DFT results

PBEsol ΔSCF on r2SCAN geometries gives La on Hf's site next to a vacancy of O in monoclinic HfO2 (space group P21/c) (charge -1, on the O site with 3 Hf at 2.04 to 2.14 Å, atom: O with 2 Hf at 1.98 to 2.08 Å and 1 La at 2.24 Å, 2.2 Å from the defect) (remark: such values missed their lab check) a core-level O 1s binding-energy shift (relative to the same site in the perfect crystal) of -0.57 eV and a core-level O 1s binding-energy shift (relative to the mean over O's sites in the perfect crystal) of -0.81 eV.